DFT results

- Al3In electrode on amorphous SiO2: r2SCAN with HSE06 band edges (remark: a learned potential made the glass; doubtful) hole Schottky barrier 5.206 eV
- film of amorphous GaScO3 on ML WSe2: DFT-r2SCAN (remark: a learned potential made the glass; this method failed its lab check) mass density of the insulator 4.234 g/cm³, electronic dielectric constant of the gate insulator 3.668
- hexagonal NiAs(10-10) contact on trigonal Te(10-10): r2SCAN+rVV10 with HSE06 band edges (remark: this method failed a lab check: a barrier's change between two metals on one substrate) electron Schottky barrier 0.37 eV, hole Schottky barrier 0.05 eV
- YH2/SiGe(110) stack: r2SCAN with HSE06 band edges (remark: this method failed its lab check) electron Schottky barrier 0.55 eV, hole Schottky barrier 0.49 eV
- Al0.75In0.25Sb–In0.8125Ga0.1875As0.6875Sb0.3125 heterointerface, coherently strained to (001)-oriented AlSb: HSE06 + spin-orbit coupling CBO (second layer − the first layer) -1.332 eV, VBO (first layer − the second layer) 0.051 eV, theoretical E_g(first layer) 1.350 eV, theoretical E_g(second layer) 0.069 eV
- α-Ta(110) contact on cubic InSb(110): r2SCAN+rVV10 with HSE06 band edges (remark: this method failed a lab check: a barrier's change between two metals on one substrate) electron Schottky barrier -0.49 eV, hole Schottky barrier 0.58 eV
- PtSi/BeTe(110) stack: r2SCAN with HSE06 band edges (remark: this method failed a lab check: a barrier's change between two contacts on one III–V crystal; this method failed a lab check: a barrier's change between two nitrides or other such compounds on Si or Ge) electron Schottky barrier 1.72 eV, hole Schottky barrier 0.68 eV
- Al0.5625Ga0.4375N/AlN on GaN(0001): HSE06 + spin-orbit coupling (remark: this method failed a lab check: barrier for holes) VBO (first layer − the second layer) 0.142 eV